| Formula | Space group | System | Method | Remark | Defect formation energy [eV] |
|---|---|---|---|---|---|
| Al2Ga2N3Sb | Pm, No. 6 | neutral antisite Sb on the Ga sublattice (Sb_Ga) (next to 1 N), 32-atom cell, chemical potentials of the pure elements | PET-OMat-S (machine-learned potential) | - | 0.77 |
| ThZn4 | I4/mmm | neutral Zn vacancy (5-fold site), under -1.5% of biaxial strain in the (001) plane, 25-atom cell, Th-rich | MACE-MPA-0 (machine-learned potential) | - | 0.78 |
| Na3Cl2Br | P-6m2 | neutral Cl-on-Br antisite, 24-atom cell, from the pure elements | DFT-PBE | - | -0.39 |
| wurtzite BP | - | neutral antisite B on the P sublattice (B_P), 36-atom supercell, B-rich conditions | SevenNet-0 (machine-learned potential) | - | 1.01 |
| PdPt3Si4 | Pm, No. 6 | neutral N interstitial (N_i), 32-atom cell, chemical potentials of the pure elements | DFT-PBEsol | - | 1.21 |
| Pb5Sb | R32, No. 155 | neutral vacancy on the Pb sublattice (V_Pb) (next to 10 Pb and 2 Sb), 24-atom supercell, Pb-rich conditions | MACE-MPA-0 (machine-learned potential) | - | 0.28 |
| Al4P3As | Amm2 | neutral Al-on-As antisite, 32-atom cell, from the pure elements | DFT-PBEsol | doubtful: it includes the strain energy of another functional's geometry | 3.82 |
| hexagonal LaCl3 | P63/m, No. 176 | neutral vacancy on the Cl sublattice (V_Cl), 24-atom supercell, La-rich conditions | MACE-MPA-0 (machine-learned potential) | - | -0.30 |
| AlIn2N2P | Cm, No. 8 | neutral vacancy on the In sublattice (V_In) (site 3 of 4), 36-atom cell, chemical potentials of the pure elements | PET-OMat-S (machine-learned potential) | - | 3.74 |
| NbKO3 | Pm, No. 6 | neutral vacancy on the Nb sublattice (V_Nb), 30-atom cell, chemical potentials of the pure elements | DFT-PBE | - | 13.15 |
| ordered Hf0.25Zr0.25Ti0.5O2 | Pmm2, No. 25 | neutral O interstitial (O_i), 48-atom cell, chemical potentials of the pure elements | DFT-PBEsol | doubtful: the cells may differ in a second way, such as a distortion that only some of them made, so their differences needn't come from the stated change | 0.45 |
| Al2NiCo | P4/mmm, No. 123 | neutral H interstitial (H_i), 32-atom cell, chemical potentials of the pure elements | DFT-PBE | - | 0.74 |
| GaIn2N3 | P3m1, No. 156 | neutral vacancy on the Ga sublattice (V_Ga) (site 2 of 2), 36-atom cell, chemical potentials of the pure elements | DFT (LDA) | doubtful: it includes the strain energy of another functional's geometry | 7.15 |
| ordered W0.5Mo0.5S1.5Se0.5 | P3m1, No. 156 | neutral vacancy on the W sublattice (V_W), 24-atom cell, chemical potentials of the pure elements | PBE+D3(BJ) | - | 6.37 |
| shandite Sn2Co3S2 | - | neutral vacancy on the S sublattice (V_S), 28-atom cell, chemical potentials of the pure elements | vdW-DF-cx | doubtful: it includes the strain energy of another functional's geometry | 3.15 |
| In4N2PAs | I-42m | neutral As vacancy, 32-atom cell, from the pure elements | DFT-r2SCAN | - | 1.63 |
| Ge5Si | Cm, No. 8 | neutral Ge interstitial (Ge_i), Si-rich chemical potentials, 30 atoms per supercell, biaxial ε∥ = +1% in (001) | PET-OMAD-S (machine-learned potential) | - | 2.90 |
| Cu5Sr | P6/mmm, No. 191 | neutral vacancy on the Sr sublattice (V_Sr), Sr-rich chemical potentials, 36 atoms per supercell, biaxial ε∥ = +3% in (0001) | DFT-PBE | - | 2.44 |
| VTaN | P4/nmm, No. 129 | neutral vacancy on the Ta sublattice (v_Ta), 24-atom cell, chemical potentials of the pure elements | DFT (LDA) | doubtful: it includes the strain energy of another functional's geometry | 3.64 |
| NbTiCN | R3m, No. 160 | neutral vacancy on the N sublattice (V_N), 28-atom cell, chemical potentials of the pure elements | DFT-PBEsol | - | 2.04 |
| ordered Hf0.25Ti0.75O2 | Pm, No. 6 | neutral vacancy on the O sublattice (V_O) (site 2 of 8), 24-atom cell, chemical potentials of the pure elements | DFT-r2SCAN | doubtful: it includes the strain energy of another functional's geometry | 6.59 |
| Ta2F | Fmmm, No. 69 | neutral vacancy on the Ta sublattice (V_Ta), 36-atom supercell, Ta-rich conditions | r²SCAN+rVV10 | doubtful: it includes the strain energy of another functional's geometry | 1.52 |
| ScSb3Se4Te2 | Cm, No. 8 | neutral vacancy on the Se sublattice (V_Se) (next to 3 Sb and 3 Sc), 30-atom cell, chemical potentials of the pure elements | PBE+D3(BJ) | - | 2.59 |
| CaC2-type LaC2 | - | neutral O interstitial (O_i), 24-atom supercell, C-rich conditions | MACE-MPA-0 (machine-learned potential) | - | -2.26 |
| ordered In0.5Ga0.5As0.5Sb0.5 | R3m, No. 160 | neutral antisite Sb on the Ga sublattice (Sb_Ga), 52-atom cell, chemical potentials of the pure elements | PET-OMat-S (machine-learned potential) | - | 0.90 |
| TiIrO4 | Cmmm | neutral Ti vacancy, 24-atom cell, from the pure elements | DFT-PBE | - | 9.22 |
| chalcopyrite BeSiN2 | I-42d, No. 122 | neutral H interstitial (H_i), 32-atom cell, chemical potentials of the pure elements | SevenNet-l3i5 (machine-learned potential) | - | 1.38 |
| ordered AgIn0.5Ga0.5S2 | I-4, No. 82 | neutral vacancy on the Ag sublattice (V_Ag) (site 2 of 2), 32-atom cell, chemical potentials of the pure elements | PET-OMat-S+D3(BJ) (machine-learned potential) | - | 0.65 |
| BiSb3Te6 | Cm, No. 8 | neutral antisite Bi on the Sb sublattice (Bi_Sb) (site 2 of 3), 30-atom cell, chemical potentials of the pure elements | DFT (LDA) | - | -0.17 |
| ordered Ge0.5Si2.5N4 | R-3m, No. 166 | neutral vacancy on the N sublattice (V_N) (next to 4 Si), 28-atom cell, chemical potentials of the pure elements | PET-OMat-S (machine-learned potential) | - | 4.18 |
| theta-Al2O3 | - | neutral vacancy on the O sublattice (V_O) (site 1 of 3), 30-atom supercell, O-rich conditions | MACE-MPA-0 (machine-learned potential) | - | 7.46 |
| InGaO3 | Cm | neutral In vacancy (4-fold site), 30-atom cell, from the pure elements | SevenNet-l3i5 (machine-learned potential) | - | 7.44 |